Computed values

Crystal	Symmetry	Method	Theoretical layer band gap [eV]
Bi2HgO4	C2/m	DFT-HSE06	3.63
CoSnSe₃	P2₁/m	r2SCAN+rVV10	0.00